First-principles data

* NiGe(101) on top of CdCl$_2$(0001): r2SCAN+rVV10 (remark: this method failed a lab check: work of separation) work of separation W$_{sep}$ 0.239 J/m²